Simulation summary

ZrIrAl (P6̄2m)
functional: SevenNet-l3i5 (machine-learned potential)
shear modulus (VRH average): 17.85 GPa
Hill-averaged Young's modulus: 51.44 GPa
elastic stiffness coefficient c11: 210.2 GPa
elastic stiffness coefficient c12: 166.8 GPa
elastic stiffness coefficient c13: 148.2 GPa
elastic stiffness coefficient c33: 133.4 GPa

Co₂NiSn (P4/mmm), at the lattice parameters of Pd₂NiSn
functional: PBEsol+SOC
DOS near E_F (about ±0.2 eV): 1.744 states/eV per atom
maximum spin magnetic moment on a single atom: 1.187 μ_B
magnitude of the largest atomic orbital magnetic moment: 0.092 μ_B

BeAs₂ (C2/c)
functional: HSE06
cell volume per atom: 18.7 Å³/atom

GaAsO4 (C2221)
functional: HSE06
calculated VBM–CBM gap: 5.43 eV

Pb₄Zn₂N₂AsP (Pm)
functional: mBEEF
calculated minimum direct band gap: 0.411 eV

Cs₂CdSnTeSe₃ (Cm)
functional: MACE-MPA-0 (machine-learned potential)
cell volume per atom: 38.0 Å³/atom

PtNi₈CuSn₂ (P3m1)
functional: PET-OMat-S (machine-learned potential)
cell volume per atom: 12.8 Å³/atom

PdNi₃B₂ (Fmm2), uniaxial [100] strain of -2%
functional: r2SCAN
cell volume per atom: 9.3 Å³/atom

ordered Mg₀.₂₅Cd₀.₂₅Hg₀.₅Se (P3m1), P3m1 ordering, 40% unlike pairs
functional: PET-OMat-S (machine-learned potential)
cell volume per atom: 29.6 Å³/atom

ordered Hf₀.₅Ti₀.₅SeTe (P3̄m1)
functional: r2SCAN+D3(BJ)
remark: doubtful
DOS near E_F (about ±0.2 eV): 0.403 states/eV per atom

Cs₂SrZn₂S₄ (C2/m)
functional: GW (G0W0@PBE)
calculated minimum direct band gap: 3.835 eV

Mg2Hg2S3Se (R-3m)
functional: MS0
DOS near E_F (about ±0.2 eV): 0.190 states/eV per atom

LiGaSTe (Cc)
functional: LAK
remark: doubtful
harmonic average of the effective mass of holes over crystal directions: 0.835 m₀

CsInCdCl6 (P312)
functional: LDA
lowest ω_opt(Γ) (< 0 if imaginary): 25.06 cm^-1

Sn3GeO4 (P2/c)
functional: MACE-MPA-0 (machine-learned potential)
E_form: -1.21 eV atom⁻¹

TaTiNbW₄Cr (Cm)
functional: r2SCAN+rVV10
calculated VBM–CBM gap: 0.00 eV

AlSe, sheet, +1% biaxial strain in its plane
functional: PBEsol
total energy per atom referenced to zero strain: 1.462 meV/atom
mean in-plane 2D stress (positive = tensile): 0.904 N/m

Mn₃Sn (P6₃/mmc)
functional: rVV10
net spin moment: 1.26 Bohr magnetons per atom

CaLa₂IrO₆ (R3̄)
functional: r2SCAN
remark: without LO-TO splitting
highest optical phonon frequency at Γ: 682 cm^-1

ordered Sc₀.₆In₀.₂Al₀.₂N (R3m), (101̄0) plane strained biaxially by -1.5%
functional: r2SCAN
remark: doubtful
electron effective mass: 0.48 m₀

PdFe4 (C2/m), on the lattice of PdNi4
functional: r2SCAN
avg. NN distance r_NN: 2.496 angstrom
⟨d_NN⟩ (Fe site, 12-fold coordination): 2.534 angstrom

CoPt₅Zn₄ (P4/mmm)
functional: SevenNet-0 (machine-learned potential)
cell volume per atom: 14.6 Å³/atom

LaRu₂Zn₂C (P4/mmm)
functional: r2SCAN+SOC
DOS near E_F (about ±0.2 eV): 0.465 states/eV per atom

Nb₆NiAu (Pm3̄)
functional: r2SCAN
bulk modulus B_0: 191 GPa